Calculated properties

Task: estimate the hybrid DFT (HSE06) result for a (100)-oriented Ir2MnNi6 surface in P-1 (8.6 Å thick) (remark: not the ground state).
Answer: total magnetic moment per atom 1.2 μB/atom

Q: What does DFT (PBEsol) give for O substituting for P in BaPdCu5P2 in P4/mmm (1 in 8) (remark: doubtful)?
A: The substitution energy is -0.4 eV.

Q: What does r2SCAN+SOC give for the (100) surface of Ba6Mg2In in Fmmm (6.1 Å film)?
A: The density of states within about 0.2 eV of the Fermi energy is 1.010 states/eV per atom.

Q: What does DFT (PBEsol) give for Hf2WGa3 in R-3m?
A: The bulk modulus is 159 GPa.

Q: What does DFT (r2SCAN) give for a (001)-oriented Ru4Sn6Y surface in I-42m (4.9 Å thick)?
A: The computed bandgap is 0.0 eV.

Q: What does DFT (r2SCAN) give for a neutral In-on-Au antisite (site 2 of 6) in Au12AgIn3 in Amm2 (32-atom cell)?
A: The mean outward NN displacement Δr around the defect is 0.013 Å and the maximum host-atom displacement Δr_max is 0.133 Å.

Q: What does DFT (PBEsol) give for MgZn4Se5 in I-4?
A: The Debye temperature Θ_D from the average sound velocity is 263.4 K.

Task: estimate the SCAN+rVV10 result for Nb substituting for Sn in rock-salt SnSe in Fm-3m (25% Nb).
Answer: total spin moment m_s of the cell 2.969 Bohr magnetons and highest spin moment of any atom 2.114 Bohr magnetons